GeI₆Na₂Sr [R3]; r²SCAN+rVV10; mean Bader basin volume (Na): 10.0 Å³; mean Bader basin volume (Sr): 20.6 Å³; mean Bader basin volume (Ge): 19.7 Å³; mean Bader basin volume (I): 53.1 Å³
C₂Cl₁₀KLa₅ [P2₁/c]; r²SCAN+rVV10; mean Bader basin volume (K): 20.7 Å³; mean Bader basin volume (La): 21.5 Å³; mean Bader basin volume (C): 15.5 Å³; mean Bader basin volume (Cl): 31.1 Å³
Se₄TeV [C2/m]; r²SCAN+rVV10; mean Bader basin volume (V): 10.4 Å³; mean Bader basin volume (Te): 20.8 Å³; mean Bader basin volume (Se): 28.7 Å³
Ga₃Hf₅S [P6₃/mcm]; r2SCAN meta-GGA; mean Bader basin volume (Hf): 15.8 Å³; mean Bader basin volume (Ga): 22.8 Å³; mean Bader basin volume (S): 18.2 Å³
CuInLa₂S₅ [Pnma]; r2SCAN meta-GGA; mean Bader basin volume (La): 20.3 Å³; mean Bader basin volume (Cu): 12.8 Å³; mean Bader basin volume (In): 15.4 Å³; mean Bader basin volume (S): 25.1 Å³
AgF₆K₂Na [Fm3̄m]; r2SCAN meta-GGA; mean Bader basin volume (K): 20.1 Å³; mean Bader basin volume (Na): 7.2 Å³; mean Bader basin volume (Ag): 12.0 Å³; mean Bader basin volume (F): 15.7 Å³
Hf₄MgS₈ [C2/m]; r2SCAN meta-GGA; mean Bader basin volume (Mg): 5.8 Å³; mean Bader basin volume (Hf): 12.5 Å³; mean Bader basin volume (S): 27.8 Å³
C₁₅H₁₅ClN₂O₃ [P1̄]; r²SCAN+rVV10; mean Bader basin volume (C): 8.5 Å³; mean Bader basin volume (H): 6.5 Å³; mean Bader basin volume (O): 18.7 Å³; mean Bader basin volume (N): 12.6 Å³; mean Bader basin volume (Cl): 30.1 Å³
C3H8ON2 [Fdd2]; r²SCAN+rVV10; mean Bader basin volume (C): 7.4 Å³; mean Bader basin volume (H): 6.1 Å³; mean Bader basin volume (O): 18.4 Å³; mean Bader basin volume (N): 13.4 Å³
Mg4GaSn2 [P1]; r2SCAN meta-GGA; mean Bader basin volume (Mg): 8.3 Å³; mean Bader basin volume (Ga): 40.6 Å³; mean Bader basin volume (Sn): 44.0 Å³
CaCo₂Ga [P6₃/mmc]; r2SCAN meta-GGA; mean Bader basin volume (Ca): 15.8 Å³; mean Bader basin volume (Co): 19.1 Å³; mean Bader basin volume (Ga): 21.3 Å³
O₄PbZr [I4₁/a]; r2SCAN meta-GGA; mean Bader basin volume (Pb): 13.8 Å³; mean Bader basin volume (Zr): 10.0 Å³; mean Bader basin volume (O): 12.3 Å³